{"formula": "Ag3LaGa2O6", "sg": "C2/m", "case": "+2% uniaxial strain along [100], other dimensions held", "xc": "DFT (PBEsol)", "strain-induced change in total energy [meV/atom]": 2.972, "uniaxial normal stress (compression negative) [GPa]": 3.387}
{"formula": "SnCdSTe", "sg": "P4/mmm, no. 123", "case": "under 2 GPa", "xc": "DFT (PBEsol)", "cell volume per atom [Å³/atom]": 25}
{"formula": "trigonal K₂GeF₆", "case": "(0001) in-plane biaxial strain of +2.4%, no out-of-plane cell relaxation", "xc": "DFT (PBEsol)", "strain-induced change in total energy [meV/atom]": 2.354, "mean in-plane normal stress in the tension-positive convention [GPa]": 1.717}
{"formula": "Sn₂ZnBeAs₄", "sg": "I-42m, no. 121", "xc": "DFT (r2SCAN)", "E_onset (α = 10 μm⁻¹) [eV]": 1.819, "optical reflectivity at a wavelength of 589 nm [%]": 41.05, "refractive index at 589 nm": 4.235, "extinction coefficient k at 589 nm": 1.155, "refractive index at 193 nm": 1.232, "extinction coefficient k at 193 nm": 2.479}
{"formula": "Ga", "sg": "R-3m, no. 166", "case": "-1.5% equibiaxial strain in (0001)", "xc": "PET-MAD-S 1.6 (machine-learned potential)", "strain-induced change in total energy [meV/atom]": 3.484, "mean in-plane normal stress in the tension-positive convention [GPa]": -1.786}
{"formula": "La2Pt3Ag3", "sg": "Amm2", "case": "+3.6% biaxial strain in the (001) plane, other dimensions held", "xc": "DFT (r2SCAN)", "near-Fermi-level density of states (DOS, window half-width ≈ 0.2 eV) [states/eV per atom]": 0.464, "strain-induced change in total energy [meV/atom]": 34.64, "mean in-plane normal stress in the tension-positive convention [GPa]": 6.497}
{"formula": "In3BP4", "sg": "Amm2", "xc": "SCAN", "computed electronic band gap [eV]": 0.3}
{"formula": "NaMg2AlSeS3", "sg": "Cm", "case": "-2% biaxial strain in the (010) plane", "xc": "hybrid DFT (HSE06)", "computed electronic band gap [eV]": 4.2}